{"formula": "4H-SiC", "sg": "P63mc", "case": "Be on Si's site next to F on C's site", "xc": "HSE", "total magnetic moment in charge state +1 [Bohr magnetons]": 0, "total magnetic moment in charge state -1 [Bohr magnetons]": 0}
{"formula": "tetragonal GeO₂", "case": "H interstitial", "xc": "HSE", "total magnetic moment in charge state +1 [Bohr magnetons]": 0}
{"formula": "sapphire (Al₂O₃)", "case": "complex formed by a substitutional Hf impurity at the Al site and a substitutional Mg impurity at the Al site", "xc": "HSE", "total magnetic moment in charge state +1 [Bohr magnetons]": 1, "total magnetic moment in charge state 0 [Bohr magnetons]": 0, "total magnetic moment in charge state -1 [Bohr magnetons]": 1, "total magnetic moment in charge state -2 [Bohr magnetons]": 0}
{"formula": "zinc-blende GaP", "sg": "F-43m", "case": "Mg on Ga's site next to a vacancy of Ga", "xc": "HSE", "remark": "Mg_Ga–v_Ga(0) can rearrange into a lower defect; Mg_Ga–v_Ga can rearrange into a lower defect; another spin is within 0.1 eV", "total magnetic moment in charge state 0 [Bohr magnetons]": 2}
{"formula": "Si₂N₂O", "sg": "Cmc2₁", "case": "complex formed by a substitutional P impurity at the Si site and a H interstitial", "xc": "HSE", "remark": "some electrons of P_Si–H_i(-4) may be the host's own; P_Si–H_i(-4) may not be converged; the host may rearrange around P_Si–H_i(-4)", "total magnetic moment in charge state -4 [Bohr magnetons]": 0}
{"formula": "alpha-CaF₂", "case": "complex formed by a substitutional La impurity at the Ca site and a substitutional Y impurity at the Ca site", "xc": "HSE", "remark": "the host may rearrange around La_Ca–Y_Ca(-1)", "total magnetic moment in charge state -1 [Bohr magnetons]": 1}
{"formula": "C", "sg": "Fd3̄m", "case": "complex formed by a P substitutional and a C self-interstitial", "xc": "HSE", "remark": "the host may rearrange around P_C–C_i(-1)", "total magnetic moment in charge state -1 [Bohr magnetons]": 0}
{"formula": "ZnGaInO₄", "sg": "P2/m", "case": "complex formed by a substitutional N impurity at the O site and a F interstitial, an ordered alloy", "xc": "HSE", "remark": "N_O–F_i(0) can rearrange into a lower defect; the host may rearrange around N_O–F_i(0); N_O–F_i can rearrange into a lower defect", "total magnetic moment in charge state 0 [Bohr magnetons]": 0}